{"compound": "antipolar orthorhombic (Pbca) Hf0.5Zr0.5O2 with Y on 3.12% of the cation sites and P on 3.12% of the cation sites", "system": "stress-free, one quasi-random Hf15Zr15YPO64 cell", "method": "DFT (LDA)", "remark": "not checked against measurements", "energy relative to the polar Pca21 phase [meV per formula unit]": 1.1}
{"compound": "Ca-Ta co-doped m-Hf₀.₅Zr₀.₅O₂ (P21/c), 6.25 cat% Ca and 12.5 cat% Ta", "system": "zero pressure, one Hf₁₃Zr₁₃Ta₄Ca₂O₆₄ SQS", "method": "DFT-PBEsol", "remark": "not checked against measurements", "energy relative to the polar Pca21 phase [meV per formula unit]": -68.5}
{"compound": "monoclinic (P21/c) Hf0.75Zr0.25O2 with Sr on 3.12% of the cation sites and compensating vacancies on 1.56% of the O sites", "system": "stress-free, one quasi-random Hf23Zr8SrO63 cell", "method": "DFT (LDA)", "remark": "not checked against measurements", "energy relative to the polar Pca21 phase [meV per formula unit]": -32.6}
{"compound": "Mg,Nb co-doped antipolar orthorhombic Pbca Hf₀.₅Zr₀.₅O₂ with 6.25% Mg and 12.5% Nb on the cation sites", "system": "zero pressure, one Hf₁₃Zr₁₃Nb₄Mg₂O₆₄ SQS", "method": "DFT-PBEsol", "remark": "not checked against measurements", "energy relative to the polar Pca21 phase [meV per formula unit]": -9.4}
{"compound": "Sc-Mo co-doped m-ZrO₂ (P21/c), 12.5 cat% Sc and 6.25 cat% Mo", "system": "zero pressure, one Zr₂₆Sc₄Mo₂O₆₄ SQS", "method": "DFT-r2SCAN", "remark": "not checked against measurements", "energy relative to the polar Pca21 phase [meV per formula unit]": -49.1}
{"compound": "Eu-substituted Pbca Hf₀.₅Zr₀.₅O₂ (antipolar orthorhombic), Eu/(all cations) = 6.25%, compensating O vacancy site fraction = 1.56%", "system": "zero pressure, one Hf₁₅Zr₁₅Eu₂O₆₃ SQS", "method": "DFT (LDA)", "remark": "not checked against measurements", "energy relative to the polar Pca21 phase [meV per formula unit]": -11.3}
{"compound": "antipolar orthorhombic (Pbca) ZrO2 with Ge on 3.12% of the cation sites and Ti on 3.12% of the cation sites", "system": "stress-free, one quasi-random Zr30GeTiO64 cell", "method": "DFT-PBEsol", "remark": "not checked against measurements", "energy relative to the polar Pca21 phase [meV per formula unit]": 0.9}
{"compound": "ZrO₂ with the monoclinic P21/c structure, C incorporated on 3.12% of anion sites, O-site vacancies (3.12%) providing charge compensation", "system": "supercell of Zr₃₂C₂O₆₀, σij = 0 for all components", "method": "r²SCAN+rVV10", "remark": "not checked against measurements", "energy relative to the polar Pca21 phase [meV per formula unit]": -24.0}